Q: What does DFT (PBEsol) give for KLuSe2 [P-3m1] (+2% equibiaxial strain in (10-10))?
A: The strain energy is 5.567 meV atom⁻¹ and the average in-plane stress (tensile positive) is 1.579 GPa.

Q: What does r2SCAN meta-GGA give for Al2NP [R3m] (-1.5% equibiaxial strain in (0001))?
A: The strain energy is 5.804 meV atom⁻¹ and the average in-plane stress (tensile positive) is -4.141 GPa.

Q: What does DFT-LDA give for B1 PbS (uniaxial strain ∥ [110]: +0.5%)?
A: The strain energy is 0.108 meV atom⁻¹ and the stress along the uniaxial loading direction (positive for tension) is 0.309 GPa.

Task: estimate the r2SCAN meta-GGA result for In3AlAs2Sb2 [P3m1] (ε = +2% along [0001], all other strain components zero).
Answer: strain energy 4.018 meV atom⁻¹ and stress along the uniaxial loading direction (positive for tension) 2.099 GPa